Computed values

At the r2SCAN+rVV10 level, strontium zirconium nitride (SrZr2N3) in P-3m1 shows a reflectance difference between polarizations at 1064 nm of 0 points.